{"formula": "SnSi₄C₅", "sg": "I-4, no. 82", "xc": "PET-OMat-S (machine-learned potential)", "bulk elastic modulus [GPa]": 186}
{"formula": "HgI2-type ZnCl₂", "xc": "revPBE+D3(BJ)", "bulk elastic modulus [GPa]": 21, "experimental value": "ZnCl2 (low-pressure phase): bulk modulus 15.1 GPa"}
{"formula": "TiN", "xc": "DFT-PBE", "bulk elastic modulus [GPa]": 280, "experimental value": "bulk modulus 318 GPa (rock-salt)"}
{"formula": "Cd4ZnSe2Te3", "sg": "Imm2", "xc": "PET-OMAD-S (machine-learned potential)", "bulk elastic modulus [GPa]": 45}
{"formula": "TiW₆", "sg": "Fmmm, no. 69", "xc": "EAM (force field)", "bulk elastic modulus [GPa]": 261}
{"formula": "A-type Y2O3", "sg": "P-3m1", "xc": "DFT-PBEsol", "bulk elastic modulus [GPa]": 151, "experimental value": "Y2O3 (cubic, Ia-3): bulk modulus 150 GPa"}
{"formula": "cubic HfO2", "sg": "Fm-3m", "xc": "DFT-PBE", "bulk elastic modulus [GPa]": 252, "experimental value": "HfO2 (PbCl2 type, Pnma): bulk modulus 340 GPa"}
{"formula": "Ga₃PAs₂", "sg": "P3m1, no. 156", "xc": "PET-MAD-S 1.6+D3(BJ) (machine-learned potential)", "bulk elastic modulus [GPa]": 70}
{"formula": "Pb₂Hg₂SeTe₃", "sg": "Cm, no. 8", "xc": "PET-OMAD-S (machine-learned potential)", "bulk elastic modulus [GPa]": 34}
{"formula": "YInN₂", "sg": "P4/nmm, no. 129", "xc": "DFT-PBE", "bulk elastic modulus [GPa]": 154}
{"formula": "SnC", "sg": "P63mc", "xc": "PET-MAD-S 1.6 (machine-learned potential)", "bulk elastic modulus [GPa]": 135}
{"formula": "BePbAs₂", "sg": "R3m, no. 160", "xc": "PET-MAD-S 1.6 (machine-learned potential)", "bulk elastic modulus [GPa]": 57}
{"formula": "argutite (GeO₂)", "xc": "PET-OMAD-S+D3(BJ) (machine-learned potential)", "bulk elastic modulus [GPa]": 235, "experimental value": "bulk modulus 258.85 GPa (rutile, 293 K, adiabatic, Hill average of single-crystal constants, ultrasonic pulse)"}
{"formula": "Al₃PAs₂", "sg": "P3m1, no. 156", "xc": "GFN1-xTB (tight binding)", "bulk elastic modulus [GPa]": 69}
{"formula": "CuBSe₂", "sg": "P3m1, no. 156", "xc": "PET-OMAD-S (machine-learned potential)", "bulk elastic modulus [GPa]": 86}
{"formula": "BaSrIrO₄", "sg": "I4mm, no. 107", "xc": "SevenNet-l3i5 (machine-learned potential)", "bulk elastic modulus [GPa]": 113}
{"formula": "InAuP₂", "sg": "P-4m2, no. 115", "xc": "DFT-PBE", "bulk elastic modulus [GPa]": 63}
{"formula": "HgTe", "sg": "F-43m", "xc": "AM05", "bulk elastic modulus [GPa]": 39, "experimental value": "bulk modulus 43 GPa (zincblende)"}
{"formula": "CaZrNi₁₀", "sg": "P6/mmm, no. 191", "xc": "PET-OMat-S (machine-learned potential)", "bulk elastic modulus [GPa]": 154}
{"formula": "Y₂InN₃", "sg": "Immm, no. 71", "xc": "PET-OMat-S+D3(BJ) (machine-learned potential)", "bulk elastic modulus [GPa]": 160}
{"formula": "InAlO₃", "sg": "R32, no. 155", "xc": "DFT-r2SCAN", "bulk elastic modulus [GPa]": 213}
{"formula": "Li₄ScNbN₄", "sg": "P2/m, no. 10", "xc": "PET-OMat-S (machine-learned potential)", "bulk elastic modulus [GPa]": 123}
{"formula": "TiVSn2S8", "sg": "C2/m", "xc": "MACE-MPA-0 (machine-learned potential)", "bulk elastic modulus [GPa]": 43}
{"formula": "SnGe₂SiO₈", "sg": "Imm2, no. 44", "xc": "MACE-MPA-0 (machine-learned potential)", "bulk elastic modulus [GPa]": 211}